Simulation summary

Task: estimate the r2SCAN+rVV10 result for KPt2Te3 in R-3m.
Answer: electrons per atom (filled shells, K 3p) 6.0, band centre from the valence band top (filled shells, K 3p) -14.36 eV, electrons per atom (filled shells, Pt 5d) 9.0, band centre from the valence band top (filled shells, Pt 5d) -3.10 eV, electrons per atom (filled shells, Te 5s) 1.8 and band centre from the valence band top (filled shells, Te 5s) -11.51 eV

Task: estimate the r2SCAN+U result for NaLiMnO3 in #12.
Answer: electrons per atom (filled shells, Mn 3d) 4.8, band centre from the valence band top (filled shells, Mn 3d) -3.56 eV, electrons per atom (filled shells, O 2p) 5.1 and band centre from the valence band top (filled shells, O 2p) -2.26 eV

Task: estimate the DFT (r2SCAN) result for hexagonal ScRuSi.
Answer: electrons per atom (filled shells, Sc 3d) 1.9, band centre from the Fermi level (filled shells, Sc 3d) -2.40 eV, electrons per atom (filled shells, Ru 4d) 7.4, band centre from the Fermi level (filled shells, Ru 4d) -2.68 eV, electrons per atom (filled shells, Si 3p) 3.0 and band centre from the Fermi level (filled shells, Si 3p) -3.37 eV

Q: What does DFT (r2SCAN) give for LaNiIrGa2 in #119?
A: The electrons per atom (filled shells, La 5d) is 2.1, the band centre from the Fermi level (filled shells, La 5d) is -2.71 eV, the electrons per atom (filled shells, La 4f) is 0.2, the band centre from the Fermi level (filled shells, La 4f) is -1.89 eV, the electrons per atom (filled shells, Ni 3d) is 8.8 and the band centre from the Fermi level (filled shells, Ni 3d) is -1.96 eV.

Task: estimate the r2SCAN+rVV10 result for Ba3SnAs3 in Pnma.
Answer: electrons per atom (filled shells, Ba 5p) 6.0, band centre from the Fermi level (filled shells, Ba 5p) -14.23 eV, electrons per atom (filled shells, Sn 5s) 1.5, band centre from the Fermi level (filled shells, Sn 5s) -7.93 eV, electrons per atom (filled shells, Sn 5p) 2.5 and electrons per atom (filled shells, As 4s) 1.8

Q: What does r2SCAN+rVV10 give for C9H3N3 in #15?
A: The electrons per atom (filled shells, C 2p) is 2.7, the band centre from the valence band top (filled shells, C 2p) is -3.48 eV, the electrons per atom (filled shells, H 1s) is 0.7, the band centre from the valence band top (filled shells, H 1s) is -6.63 eV, the electrons per atom (filled shells, N 2p) is 3.6 and the band centre from the valence band top (filled shells, N 2p) is -3.04 eV.

Task: estimate the r2SCAN+U result for K2Na2W3MoO12 in #38.
Answer: electrons per atom (filled shells, K 3p) 5.9, band centre from the Fermi level (filled shells, K 3p) -13.79 eV, electrons per atom (filled shells, W 5d) 3.2, band centre from the Fermi level (filled shells, W 5d) -6.32 eV, electrons per atom (filled shells, Mo 4d) 3.8 and band centre from the Fermi level (filled shells, Mo 4d) -4.72 eV

Task: estimate the r2SCAN+rVV10 result for Ba2AlSnSe5 in #36.
Answer: electrons per atom (filled shells, Se 4p) 4.9 and band centre from the Fermi level (filled shells, Se 4p) -2.59 eV

Task: estimate the DFT (r2SCAN) result for SrMg9Ag2 in #141.
Answer: electrons per atom (filled shells, Ag 4d) 9.9 and band centre from the Fermi level (filled shells, Ag 4d) -5.21 eV

Task: estimate the r2SCAN+U result for Fe2O2(TeO3) in #14.
Answer: electrons per atom (filled shells, Fe 3d) 5.6, band centre from the valence band top (filled shells, Fe 3d) -5.66 eV, electrons per atom (filled shells, Te 5s) 1.4, band centre from the valence band top (filled shells, Te 5s) -8.26 eV, electrons per atom (filled shells, Te 5p) 1.9 and band centre from the valence band top (filled shells, Te 5p) -4.44 eV

Q: What does DFT (r2SCAN) give for Ta3NbV8 in #156?
A: The electrons per atom (filled shells, Ta 5d) is 4.0, the band centre from the Fermi level (filled shells, Ta 5d) is -1.52 eV, the electrons per atom (filled shells, Nb 4d) is 4.3, the band centre from the Fermi level (filled shells, Nb 4d) is -1.52 eV, the electrons per atom (filled shells, V 3d) is 4.0 and the band centre from the Fermi level (filled shells, V 3d) is -1.28 eV.

Q: What does r2SCAN+rVV10 give for ScTaS4 in #12?
A: The electrons per atom (filled shells, Sc 3d) is 1.7, the electrons per atom (filled shells, Ta 5d) is 3.5, the electrons per atom (filled shells, S 3p) is 4.6 and the band centre from the valence band top (filled shells, S 3p) is -2.66 eV.

Q: What does DFT (r2SCAN) give for Y4In5Ga2 in #10?
A: The electrons per atom (filled shells, Ga 4s) is 1.1, the band centre from the Fermi level (filled shells, Ga 4s) is -6.71 eV, the electrons per atom (filled shells, Ga 4p) is 2.2 and the band centre from the Fermi level (filled shells, Ga 4p) is -2.63 eV.

Task: estimate the DFT (r2SCAN) result for BaSrCa2Rh in #123.
Answer: electrons per atom (filled shells, Ba 5p) 6.0, band centre from the Fermi level (filled shells, Ba 5p) -14.80 eV, electrons per atom (filled shells, Rh 4d) 9.1 and band centre from the Fermi level (filled shells, Rh 4d) -1.71 eV

Q: What does DFT (r2SCAN) give for NaLaSiS4 in #4?
A: The electrons per atom (filled shells, La 5d) is 1.7, the electrons per atom (filled shells, La 4f) is 0.2, the band centre from the valence band top (filled shells, La 4f) is -1.14 eV, the electrons per atom (filled shells, Si 3p) is 2.2, the electrons per atom (filled shells, S 3p) is 4.8 and the band centre from the valence band top (filled shells, S 3p) is -1.74 eV.

Task: estimate the DFT (r2SCAN) result for Ca2Pd4P3 in #119.
Answer: electrons per atom (filled shells, Pd 4d) 9.3, band centre from the Fermi level (filled shells, Pd 4d) -3.42 eV, electrons per atom (filled shells, P 3p) 4.0 and band centre from the Fermi level (filled shells, P 3p) -3.83 eV

Q: What does DFT (r2SCAN) give for Sc2FeAl in #123?
A: The electrons per atom (filled shells, Sc 3d) is 1.9, the band centre from the Fermi level (filled shells, Sc 3d) is -1.53 eV, the electrons per atom (filled shells, Fe 3d) is 6.8, the band centre from the Fermi level (filled shells, Fe 3d) is -1.91 eV, the electrons per atom (filled shells, Al 3p) is 2.5 and the band centre from the Fermi level (filled shells, Al 3p) is -2.22 eV.

Q: What does r2SCAN+rVV10 give for C6H10Br2N2 in #14?
A: The electrons per atom (filled shells, C 2p) is 2.8, the band centre from the valence band top (filled shells, C 2p) is -4.69 eV, the electrons per atom (filled shells, H 1s) is 0.6, the band centre from the valence band top (filled shells, H 1s) is -6.60 eV, the electrons per atom (filled shells, N 2p) is 3.9 and the band centre from the valence band top (filled shells, N 2p) is -7.85 eV.

Q: What does DFT (r2SCAN) give for orthorhombic Pr2SiO4Te?
A: The electrons per atom (filled shells, Pr 5d) is 1.4, the band centre from the valence band top (filled shells, Pr 5d) is -4.26 eV, the electrons per atom (filled shells, Si 3p) is 0.9, the band centre from the valence band top (filled shells, Si 3p) is -6.41 eV, the electrons per atom (filled shells, O 2p) is 5.0 and the band centre from the valence band top (filled shells, O 2p) is -4.81 eV.

Task: estimate the DFT (r2SCAN) result for ScRu2RhC in #123.
Answer: electrons per atom (filled shells, C 2p) 3.2 and band centre from the Fermi level (filled shells, C 2p) -5.85 eV

Task: estimate the DFT (r2SCAN) result for GdRu2P2 in #139.
Answer: electrons per atom (filled shells, Gd 5d) 2.2, band centre from the Fermi level (filled shells, Gd 5d) -3.41 eV, electrons per atom (filled shells, Gd 4f) 7.1, band centre from the Fermi level (filled shells, Gd 4f) -5.41 eV, electrons per atom (filled shells, Ru 4d) 7.4 and band centre from the Fermi level (filled shells, Ru 4d) -3.30 eV

Task: estimate the r2SCAN+rVV10 result for Ca2Au2Bi in P4/mbm.
Answer: electrons per atom (filled shells, Au 5d) 9.8, band centre from the Fermi level (filled shells, Au 5d) -4.74 eV, electrons per atom (filled shells, Bi 6s) 1.9, band centre from the Fermi level (filled shells, Bi 6s) -10.95 eV, electrons per atom (filled shells, Bi 6p) 4.0 and band centre from the Fermi level (filled shells, Bi 6p) -2.50 eV

Task: estimate the r2SCAN+U result for CdCoP2O7 in #1.
Answer: electrons per atom (filled shells, Cd 4d) 9.9, band centre from the valence band top (filled shells, Cd 4d) -6.62 eV, electrons per atom (filled shells, Co 3d) 7.2, band centre from the valence band top (filled shells, Co 3d) -2.22 eV, electrons per atom (filled shells, P 3p) 1.1 and band centre from the valence band top (filled shells, P 3p) -6.07 eV

Q: What does DFT (r2SCAN) give for ScMgRh in #107?
A: The electrons per atom (filled shells, Sc 3d) is 1.9, the band centre from the Fermi level (filled shells, Sc 3d) is -2.03 eV, the electrons per atom (filled shells, Rh 4d) is 8.6 and the band centre from the Fermi level (filled shells, Rh 4d) is -2.75 eV.

Q: What does DFT (r2SCAN) give for Ti2NbPtN in P4/mmm?
A: The electrons per atom (filled shells, Ti 3d) is 2.7, the band centre from the Fermi level (filled shells, Ti 3d) is -2.26 eV, the electrons per atom (filled shells, Nb 4d) is 4.0, the band centre from the Fermi level (filled shells, Nb 4d) is -2.79 eV, the electrons per atom (filled shells, Pt 5d) is 8.9 and the band centre from the Fermi level (filled shells, Pt 5d) is -3.78 eV.

Q: What does DFT (r2SCAN) give for huntite-type YSc3(BO3)4?
A: The electrons per atom (filled shells, Y 4d) is 1.0, the band centre from the valence band top (filled shells, Y 4d) is -3.04 eV, the electrons per atom (filled shells, Sc 3d) is 1.1, the band centre from the valence band top (filled shells, Sc 3d) is -3.16 eV, the electrons per atom (filled shells, B 2p) is 1.0 and the band centre from the valence band top (filled shells, B 2p) is -4.43 eV.

Q: What does r2SCAN+rVV10 give for Cs2TlPbBr6 in P21/c?
A: The electrons per atom (filled shells, Cs 5p) is 6.0, the band centre from the Fermi level (filled shells, Cs 5p) is -7.72 eV, the electrons per atom (filled shells, Tl 6s) is 1.6, the band centre from the Fermi level (filled shells, Tl 6s) is -4.63 eV, the electrons per atom (filled shells, Tl 6p) is 1.2 and the electrons per atom (filled shells, Pb 6s) is 1.9.

Q: What does r2SCAN+rVV10 give for La7BiSb2N2 in #139?
A: The electrons per atom (filled shells, N 2p) is 3.8 and the band centre from the Fermi level (filled shells, N 2p) is -3.39 eV.

Q: What does DFT (r2SCAN) give for LaYGaGe in #38?
A: The electrons per atom (filled shells, Ge 4p) is 3.0 and the band centre from the Fermi level (filled shells, Ge 4p) is -2.40 eV.

Task: estimate the r2SCAN+U result for Ba2NiTaO6 in #225.
Answer: electrons per atom (filled shells, Ba 5p) 5.9, band centre from the Fermi level (filled shells, Ba 5p) -10.11 eV, electrons per atom (filled shells, Ni 3d) 8.1, band centre from the Fermi level (filled shells, Ni 3d) -3.18 eV, electrons per atom (filled shells, Ta 5d) 2.5 and band centre from the Fermi level (filled shells, Ta 5d) -3.43 eV

Task: estimate the DFT (r2SCAN) result for TaCoNiZn in F-43m.
Answer: electrons per atom (filled shells, Zn 3d) 9.9 and band centre from the Fermi level (filled shells, Zn 3d) -7.40 eV

Task: estimate the DFT (r2SCAN) result for Sc4Pd2CuAg in #166.
Answer: electrons per atom (filled shells, Sc 3d) 1.8, band centre from the Fermi level (filled shells, Sc 3d) -2.08 eV, electrons per atom (filled shells, Pd 4d) 9.3, band centre from the Fermi level (filled shells, Pd 4d) -3.64 eV, electrons per atom (filled shells, Cu 3d) 9.7 and band centre from the Fermi level (filled shells, Cu 3d) -3.32 eV